Computed values

1. FeSi-type RuSi (P2_13, No. 198), point defect K(i): DD-RSH-CAM (remark: the guest may have taken a host atom's site) shortest K–Ru bond length, q = +1 2.44 angstrom, shortest K–Ru bond length, q = 0 2.44 angstrom